Computed values

When the W dopant at a twin boundary on the (21-31) plane of hcp ruthenium (1.07 solute atoms per nm²) is calculated with GGA-PBEsol (remark: the same calculation in r2SCAN missed its lab check), the segregation energy at the most stable site, relative to the most stable site in bulk Ru (negative = bound) is -0.27 eV.

When Mo(O)HCl → MoHCl + O (gas phase) is calculated with PBE0-D3(BJ)//ωB97X-D3(BJ) (remark: not checked against measurements), the bond strength (BDE, 0 K) is 6.41 eV.

When the reaction Si2H6(g) → Si2H5* + H* (dissociative adsorption) at the two atoms of one dimer (bare Ge and bare Ge) on silicon (001) with a three-layer germanium overlayer and a clean (2×1) surface (2.36 nm² cell) is calculated with RPBE//r2SCAN+rVV10 (remark: r2SCAN+rVV10 missed its lab check on barriers), the barrier height referenced to the adsorbed state is 0.62 eV, the energy of the transition state above the separated reactants is 0.85 eV, the energy barrier of the reverse step is 1.49 eV and the effective energy barrier (largest climb from any state to any later state on the path) is 0.85 eV.

When polar orthorhombic (Pca21) ZrO2 with La on 6.25% of the cation sites and F on 3.12% of the anion sites (stress-free, one quasi-random Zr30La2O62F2 cell, single domain, axis 1 the long one and 3 along the polarization as counted from fluorite) is calculated with HSE (remark: not checked against measurements), the piezoelectric stress coefficient e33 is -1.42 C/m², the piezoelectric stress coefficient e31 is -2.13 C/m², the piezoelectric stress coefficient e32 is -1.61 C/m², the piezoelectric stress coefficient e15 is -0.36 C/m² and the piezoelectric stress coefficient e24 is 0.69 C/m².

We ran PBEsol + transition-state theory with r2SCAN vibrations on orthorhombic hafnium disilicide (Cmcm) (0.2 at.% excess Hf) (remark: the same calculation in r2SCAN missed its lab check on diffusion in compounds; a lower path may exist) and found that its Arrhenius activation energy of the b-axis net-transport diffusion coefficient (not the tracer one) of Hf at 300 °C is 2.68 eV, its base-10 logarithm of the net-transport diffusion coefficient of hafnium along [010], as distinct from its tracer value, in cm²/s at 100 °C is -42.7, its base-10 logarithm of the net-transport diffusion coefficient of hafnium along [010], as distinct from its tracer value, in cm²/s at 300 °C is -30.0 and its base-10 logarithm of the net-transport diffusion coefficient of hafnium along [010], as distinct from its tracer value, in cm²/s at 400 °C is -26.5.

When an In atom (neighbours O at 2.07, 2.14, 2.19, 2.21, 2.22 and 2.42 Å; nearest metal Zn at 2.93 Å; 5.64 Å from the defect) at an O vacancy (charge +1; the missing O was bonded to 2 In and 2 Zn; nearest metals In at 2.0 Å, Zn at 2.1 Å, In at 2.2 Å, Zn at 2.6 Å and Ga at 3.6 Å) in a-In–Ga–Zn–O with cation ratio In:Ga:Zn = 5:1:6 is calculated with r²SCAN (remark: a learned potential made the glass; this form is never the stable one in HSE06), the s-like net spin within the atom's PAW radius is 0.001 electrons, the n_p↑ − n_p↓ within the atomic PAW sphere is 0.001 electrons and the d component of the site-projected spin magnetisation (PAW sphere) is 0.001 electrons.

We ran rev-vdW-DF2 on Al/Ni-terminated NiAl(110) with an adlayer of Cl atoms (0.94 nm² cell) (remark: lies above a mixture of thinner and denser layers in rev-vdW-DF2) and found that its electron work function at a surface coverage of 3.2 nm⁻² is 4.98 eV, its mean Bader charge per adsorbate at 3.2 per nm² is -0.70 e, its electron work function at a surface coverage of 4.3 nm⁻² is 5.01 eV, its mean Bader charge per adsorbate at 4.3 per nm² is -0.72 e, its electron work function at a surface coverage of 5.3 nm⁻² is 5.09 eV and its mean Bader charge per adsorbate at 5.3 per nm² is -0.72 e.

We ran CCSD(T)//ωB97X-D3(BJ) on the gas-phase dissociation BCl2I → BCl2 + I (remark: not checked against measurements) and found that its bond strength (BDE, 0 K) is 3.36 eV.

We ran HSE on interstitial Si (Si_i) diffusion in zinc-blende gallium(III) phosphide (F-43m) (path: the lowest for long-range travel, charge +2) (remark: a rival form or path lies close; not checked against measurements) and found that its activation volume for migration (positive when the barrier increases with pressure) is -1.7 Å^3, its strain derivative of the migration barrier for biaxial strain in the (001) plane (tensile positive), minimum over orientations is -7 meV/%, its strain derivative of the migration barrier for biaxial strain in the (001) plane (tensile positive), maximum over orientations is 47 meV/%, its lowest (signed) strain coefficient of the migration energy among orientations, under uniaxial tension along [110] is -88 meV/% and its highest change in migration barrier per unit tensile strain over all orientations, uniaxial stress along [110] is 81 meV/%.

When a C dopant on an In site in zinc-blende indium(III) phosphide (neutral, 1 unpaired electron, C relaxed off the site) is calculated with PBEsol (partly with r2SCAN force constants) + T-matrix and Boltzmann transport (remark: the same calculation in r2SCAN missed its lab check; leaves out scattering by the defect's spin or reorientation), the lattice thermal conductivity at 300 K for a defect concentration of 1 × 10¹⁷ cm⁻³ is 50.9 W m-1 K-1, the lattice thermal conductivity (LTC) with 1 × 10^18 defects/cm^3 at T = 300 K is 48.9 W m-1 K-1, the κ_L at 300 K with 1 × 10¹⁹ defects/cm³ is 37.9 W m-1 K-1, the lattice thermal conductivity κ_L (300 K, 1e20 defects/cm³) is 18.7 W m-1 K-1 and the phonon heat conductivity for 1 × 10²¹ defects per cubic centimeter at 300 K is 7.60 W m-1 K-1.

When a short-circuited Pt(111)/Hf0.5Zr0.5O2(111)/Pt(111) capacitor with the film in the ferroelectric Pca2_1 phase (6 cation planes thick, ordered alloy, fcc Pt strained to fit the film, abrupt single-domain model, polarization counted from cubic fluorite, polarized from bottom to top, with one O vacancy in the outermost layer at the bottom interface, one per 45 Å², neutral cell, planes counted from the interface that the polarization points away from) is calculated with r2SCAN+rVV10 (remark: not checked against measurements; an electrode reconstructed), the local cation–anion polar displacement normal to the interface at cation plane 1 is 0.09 Å, the local cation–anion polar displacement normal to the interface at cation plane 2 is 0.17 Å, the local cation–anion polar displacement normal to the interface at cation plane 3 is 0.18 Å, the local cation–anion polar displacement normal to the interface at cation plane 4 is 0.18 Å, the local cation–anion polar displacement normal to the interface at cation plane 5 is 0.18 Å and the local cation–anion polar displacement normal to the interface at cation plane 6 is 0.24 Å.

We ran r2SCAN+rVV10 on tetragonal Hf0.5Zr0.5O2 (P42/nmc) whose cation sites are 12.5% Al and 6.25% Ge and whose O sites are 3.12% vacant for charge compensation (stress-free, one quasi-random Hf13Zr13Al4Ge2O62 cell) (remark: the tetragonal cell is distorted, and is tetragonal only on average) and found that its volumetric mass density is 7.557 g/cm³ and its effective infrared-active mode frequency is 286 cm⁻¹.

We ran r2SCAN+rVV10 on wurtzite AlN with Ca on 16.7% of the cation sites and Ta on 8.33% of the cation sites (stress-free, one quasi-random Al36Ca8Ta4N48 cell, lowest unconstrained path found for polarization reversal in 48 formula units) (remark: not checked against measurements) and found that its ferroelectric switching barrier is 70.7 meV per formula unit.

When [VOF5]2- (solvent: water) (octahedral, singlet) is calculated with ωB97M-V/SMD//B3LYP-D4 with no outer waters, the IAO partial charge of V is 1.65 e, the ⟨q_IAO⟩ of the F ligands is -0.63 e and the net charge on the oxo O atom from IAO population analysis is -0.50 e.

When the aqueous cleavage of the Si-O bond of Si(CH3)3-OSiH3 (a cluster model of a low-k organosilicate) by NH3 (3 further explicit waters, etchant at 1 mol/L, associative path) is calculated with ωB97M-V/SMD//B3LYP-D4 (remark: this method missed its lab check), the relative Gibbs energy of the pre-reactive complex (25 °C, separated reactants as zero) is 33.0 kJ/mol, the Gibbs free energy of the intermediate (adduct) relative to the separated reactants at 25 °C is 73.0 kJ/mol, the free energy of the second transition state (Si–O bond breaking) relative to the isolated reactants at 25 °C is 112.0 kJ/mol and the free energy of the product complex with respect to the isolated reactants at 25 °C is 84.5 kJ/mol.

When B19 AuCd (averaged over orientations, single crystal with fully diffuse surfaces) is calculated with RPBE + a Boltzmann size-effect model (remark: not checked against measurements; its bulk resistivity comes from a calculation that missed its lab check), the resistivity at 295 K for a film thickness of 5 nm is 19.7 μΩ cm, the resistivity at 295 K for a film thickness of 10 nm is 15.2 μΩ cm, the resistivity at 295 K for a film thickness of 20 nm is 12.8 μΩ cm and the resistivity at 295 K for a film thickness of 50 nm is 11.4 μΩ cm.

We ran GGA-PBEsol on the band of the symmetric Si-H stretch of SiH3 bonded to Ge (one mode per cell) at the reacting site after the step SiH4(g) → SiH3* + H* (at neighbouring atoms of two dimers in one row (bare Si and bare Ge)) on silicon (001) (clean, 2x1 reconstruction) (2.4 nm² cell) (remark: the product may have lower forms) and found that its mean bond distance of the stretching bonds is 1.498 Å.

We ran detailed balance with unit sticking on rev-vdW-DF2 on Si-terminated IrSi(011) slab (axes b < a < c) carrying adsorbed IrF4 (remark: this method missed its lab check on binding energies; some starts fell apart, so it may be short-lived) and found that its common logarithm of the desorption rate coefficient k_des in s⁻¹ at 200 °C is -30.1, its common logarithm of the desorption rate coefficient k_des in s⁻¹ at 300 °C is -21.8 and its common logarithm of the desorption rate coefficient k_des in s⁻¹ at 400 °C is -16.1.

When Al on Zn's site next to N on O's site in InGaZnO4 (P2/m) (Ga and Zn ordered in rows, charge +1, spin 1/2, on the O site with 2 Ga and 2 Zn at a mean 2.03 Å, about Cs symmetry, nucleus: Ga with 4 O at 1.87 to 2.17 Å and 1 N at 1.96 Å, 1.96 Å from the atom with the most spin, mean of 2 alike) is calculated with r2SCAN on HSE06 geometries, the ⁶⁹Ga quadrupole coupling constant is 12.5 MHz and the atomic spin population (Voronoi partitioning) is -0.010 electrons.

When ethanol adsorbed on a-MoO3 with 4.1 OH/nm² (Mo native oxide model) (1.46 nm² cell, gas at 10 Pa) is calculated with transition-state theory on optB88-vdW//r2SCAN+rVV10 (remark: not checked against measurements; one patch of a glass that a learned potential made), the common logarithm of the fraction of sites occupied by the intact molecule at equilibrium at 250 °C, disregarding reactions is -2.0.

We ran ωB97X-D3(BJ) on gaseous OsF4⁻ (quartet, anion of: osmium tetrafluoride) and found that its zero-point energy is 0.213 eV, its lowest harmonic vibrational wavenumber is 147 cm⁻¹ and its ω_max (harmonic) is 634 cm⁻¹.

When an H atom (neighbours Ga at 1.61 Å (which has 3 O), Zn at 1.96 Å (4 O); nearest O at 2.46 and 2.60 Å) at interstitial H (charge -1; as H on metal; nearest metals Ga at 1.6 Å, Zn at 2.0 Å, Zn at 2.8 Å, Zn at 2.9 Å and Zn at 3.1 Å) in amorphous gallium-zinc oxide (1:5 Ga:Zn) is calculated with HSE06 on r2SCAN geometries (remark: such values missed their lab check, which had only other elements; a learned potential made the glass; usually not the lowest form at this charge; includes a lasting rearrangement of the glass), the ²H quadrupole coupling constant C_Q is 0.076 MHz and the η (EFG) is 0.08.

We ran HSE on a vacancy of O next to interstitial H in beta-Ga2O3 (C2/m) (on the O site with 3 Ga neighbours at a mean 1.91 Å, net spin 1 μB at charge +2 and 0 μB at charge +1, in a metastable form at charge +2) (remark: one charge is never the lowest (negative U); the pair isn't bound at some charges; the host also self-traps holes; from an extrapolated curve; such barriers missed their lab check, and real ones can be far lower) and found that its classical hole capture barrier at charge +1 from the configuration coordinate diagram is 0.28 eV and its nonradiative hole capture barrier in the Marcus approximation, charge state +1 before capture is 0.30 eV.

We ran r²SCAN on the intrinsic stacking fault on (111) in GaAs (F-43m) (with 10×10²⁰ free electrons per cm³) (remark: not checked against measurements) and found that its fault energy per unit area is 42.6 mJ/m².